Computed values

Crystal & Space group & System & Method & Remark & Result \\
\hline
AgSn2Sb & #166 & - & r²SCAN & - & density of states within about 0.2 eV of the Fermi level 0.395 states/eV per atom; mean Fermi velocity 10.05 10⁵ m/s \\
VRh2Ga & #123 & Cu_{Rh} center, 1/16 substitution & HSE & doubtful: the cells may differ in a second way, such as a distortion that only some of them made, so their differences needn't come from the stated change & substitution energy 1.21 eV \\
Bi3AsS6 & #36 & Se_{S} center (next to 1 As and 3 Bi), 1/24 substitution & BEEF-vdW & doubtful: it includes the strain energy of another functional's geometry & substitution energy -0.03 eV \\
Mg5ZnGa6 & #71 & (001)-oriented surface, thickness t = 6.3 Å & HISS & - & density of states within about 0.2 eV of the Fermi level 0.376 states/eV per atom \\
Ca5PdAg4 & #123 & (101)-oriented surface, thickness t = 3.5 Å & optB88-vdW & doubtful: it includes the strain energy of another functional's geometry & surface energy 0.91 J/m² \\
MnAl & #123 & Hg_{Al} center, 1/16 substitution & PBEsol+DMFT & - & largest lasting moment of a d shell in the paramagnet 2.409 μB; largest instantaneous moment of a d shell 2.856 μB \\
SrRhAl4Si2 & #123 & - & r²SCAN & - & density of states within about 0.4 eV of the Fermi level 0.221 states/eV per atom \\
In4Se3S & Imm2 & neutral In interstitial, 32-atom cell & optB88-vdW & - & calculated gap between filled and empty levels 0.000 eV \\
K2MnSe2 & #72 & Cu_{Mn} center, 1/6 substitution & r²SCAN & not the ground state & lattice constant a 7.073 Å; lattice constant b 13.23 Å; lattice constant c 6.422 Å; mean distance from the doped site to its 4 nearest neighbours 2.494 Å; change in volume per atom -1.778 % \\
Co4Ni & #87 & - & GGA-PBEsol & - & calculated band gap 0.00 eV \\
CaZrP2 & - & film with its surfaces parallel to the (11-20) planes, thickness ≈ 9 Å, indices referred to the ordered cell, Ba substituted for the outermost Ca & optB88-vdW & - & calculated band gap 0.00 eV \\
Hf3Sn2S2Se8 & #164 & neutral Va_{Se} center (site 3 of 4), 45 atoms per supercell & rVV10 & doubtful & net spin moment of the cell 0.209 μB; largest spin moment on one atom 0.033 μB \\